Compound, Space group, Case, Method, Work function [eV]
BaNiSn2Ge, I4mm, "(001) surface, ending in half a plane of Ba over Ge", r²SCAN, 2.34